DFT results

With MACE-MPA-0 (machine-learned potential), we obtain for InGa₂N₃ (P3m1) (+1.2% uniaxial strain along [1-100]) an E_strained − E_unstrained of 1.092 meV atom⁻¹ and a longitudinal stress in uniaxial tension (+) or compression (−) of 2.225 GPa.
With DFT-PBE, we obtain for TiGeO₄ (Cmmm) (+1.6% biaxial strain in the (001) plane, other dimensions held) an E_strained − E_unstrained of 5.892 meV atom⁻¹ and a mean in-plane stress σ∥ (positive = tensile) of 5.958 GPa.
With CHGNet 0.3.0 (machine-learned potential), we obtain for InGa2PAs2 (P3m1) (-2.4% uniaxial strain along [1-100]) an E_strained − E_unstrained of 1.587 meV atom⁻¹ and a longitudinal stress in uniaxial tension (+) or compression (−) of -0.843 GPa.
Calculations on CaZnSi₂O₆ clinopyroxene (+1.5% shear strain between [100] and [010]) with rigid-ion Morse (force field) yield an E_strained − E_unstrained of 0.383 meV atom⁻¹ and a shear stress σs of 0.740 GPa.
With DFT-PBE, we obtain for IrCu₃Al₈ (C222) (+3% biaxial strain in the (001) plane) (remark: doubtful) an E_strained − E_unstrained of 13.88 meV atom⁻¹.
Calculations on V₂W₃C₂N₃ (Pm) (-3% biaxial strain in the (001) plane) with DFT (LDA) (remark: doubtful) yield an E_strained − E_unstrained of 52.76 meV atom⁻¹.
Calculations on BiSb₃Te₆ (Cm) (+3% biaxial strain in the (100) plane) with PBE+D3(BJ) yield an E_strained − E_unstrained of 6.993 meV atom⁻¹ and a mean in-plane stress σ∥ (positive = tensile) of 1.129 GPa.
Calculations on SnPbZrNbO₆ (Imm2) (+1.5% uniaxial strain along [100]) with SevenNet-l3i5 (machine-learned potential) yield an E_strained − E_unstrained of 1.191 meV atom⁻¹ and a longitudinal stress in uniaxial tension (+) or compression (−) of 1.754 GPa.
With EAM (force field), we obtain for Fe₂Pt₃Ni₃ (Cmmm) (-1.5% uniaxial strain along [010]) an E_strained − E_unstrained of 0.702 meV atom⁻¹ and a longitudinal stress in uniaxial tension (+) or compression (−) of -1.186 GPa.
Calculations on Ge₃Si₅C₄ (Pm) (+2.4% biaxial strain in the (100) plane) with MACE-MPA-0 (machine-learned potential) (remark: doubtful: it relaxed to a cell whose proportions differ from the given one's by over 8%) yield an E_strained − E_unstrained of 5.671 meV atom⁻¹ and a mean in-plane stress σ∥ (positive = tensile) of 2.784 GPa.
Calculations on Ni₃Au (Imm2) (+0.5% biaxial strain in the (010) plane) with EAM (force field) yield an E_strained − E_unstrained of 0.496 meV atom⁻¹ and a mean in-plane stress σ∥ (positive = tensile) of 1.250 GPa.
With revPBE, we obtain for PbSnSTe (R3m) (+1.2% biaxial strain in the (11-20) plane) an E_strained − E_unstrained of 1.355 meV atom⁻¹ and a mean in-plane stress σ∥ (positive = tensile) of 0.558 GPa.
With DFT-PBEsol, we obtain for Sr2CaF6 (Immm) (+1.2% biaxial strain in the (001) plane) an E_strained − E_unstrained of 1.715 meV atom⁻¹ and a mean in-plane stress σ∥ (positive = tensile) of 1.517 GPa.
With DFT-r2SCAN, we obtain for TiSiN₂O (Cc) (+2.4% biaxial strain in the (010) plane) an E_strained − E_unstrained of 9.992 meV atom⁻¹ and a mean in-plane stress σ∥ (positive = tensile) of 4.978 GPa.
Calculations on SnSb₂Se₂Te₂ (R3m) (+3% uniaxial strain along [1-100], other dimensions held) with DFT (LDA) yield an E_strained − E_unstrained of 6.903 meV atom⁻¹ and a longitudinal stress in uniaxial tension (+) or compression (−) of 2.522 GPa.
With PBE+D3(BJ), we obtain for W₃MoSe₆Te₂ (Pm) (-1.6% biaxial strain in the (001) plane) an E_strained − E_unstrained of 7.350 meV atom⁻¹ and a mean in-plane stress σ∥ (positive = tensile) of -3.516 GPa.
Calculations on HfZrAs₂P₂ (Pm) (+2.4% uniaxial strain along [100], other dimensions held) with PET-MAD-S 1.6 (machine-learned potential) yield an E_strained − E_unstrained of 6.137 meV atom⁻¹ and a longitudinal stress in uniaxial tension (+) or compression (−) of 4.489 GPa.
Calculations on PdNi7Si8 (Cm) (-3% biaxial strain in the (001) plane, other dimensions held) with GFN1-xTB (tight binding) (remark: doubtful: it relaxed to a cell whose proportions differ from the given one's by over 8%) yield an E_strained − E_unstrained of 19.08 meV atom⁻¹ and a mean in-plane stress σ∥ (positive = tensile) of -7.924 GPa.
With PBE+SOC, we obtain for GaIn₃N₄ (P3m1) (+5.4% shear strain between [11-20] and [0001]) an E_strained − E_unstrained of 6.423 meV atom⁻¹ and a shear stress σs of 2.488 GPa.
With CHGNet 0.3.0 (machine-learned potential), we obtain for LaLuAl₂O₆ (R3) (+1% biaxial strain in the (0001) plane, other dimensions held) an E_strained − E_unstrained of 2.971 meV atom⁻¹ and a mean in-plane stress σ∥ (positive = tensile) of 4.417 GPa.
Calculations on hcp Ru (P6₃/mmc) (+2.25% biaxial strain in the (0001) plane) with EAM (force field) yield an E_strained − E_unstrained of 11.84 meV atom⁻¹ and a mean in-plane stress σ∥ (positive = tensile) of 7.584 GPa.
With PET-OMAD-S (machine-learned potential), we obtain for CaGa₂S₄ (Cccm) (+0.75% uniaxial strain along [100]) an E_strained − E_unstrained of 0.411 meV atom⁻¹ and a longitudinal stress in uniaxial tension (+) or compression (−) of 0.818 GPa.
With MACE-MPA-0 (machine-learned potential), we obtain for Ti₄VCN₄ (Immm) (-1.6% biaxial strain in the (001) plane) an E_strained − E_unstrained of 9.071 meV atom⁻¹ and a mean in-plane stress σ∥ (positive = tensile) of -9.888 GPa.
Calculations on ZnSnO3 (C2/m) (+2.4% uniaxial strain along [010]) with MACE-MPA-0+D3(BJ) (machine-learned potential) yield an E_strained − E_unstrained of 4.279 meV atom⁻¹ and a longitudinal stress in uniaxial tension (+) or compression (−) of 4.567 GPa.